According to HSE06 hybrid DFT, defect complex of an oxygen vacancy and an added nitrogen atom near the a-HfO₂/a-SiO₂ heterointerface (1.2 Å deep in a-HfO₂, measured from interface 1) (remark: one site in one model; shallow levels aren't counted; the passivant doesn't stay bonded at the defect; includes a wider rearrangement of the stack; a more oxidized form may be more stable) has a stable charge with the Fermi level at the VBM of amorphous HfO2 of 5 e and a stable charge with the Fermi level at the CBM of amorphous HfO2 of -1 e.